First-principles data

NbRh4In3 in I4/mmm by DFT-r2SCAN -> formation energy -0.53 eV/atom
Fe-Pd-Bi compound Fe4Pd15Bi in P4/mmm by DFT-r2SCAN -> formation energy -0.16 eV/atom